First-principles data

Formula, System, Functional, Minimum Sc–C interatomic distance in charge state -1 [Å], off-center displacement of Sc (charge state -1) [Å]
cubic diamond (carbon), point defect Sc_C, DFT-r2SCAN, 1.86, 0.11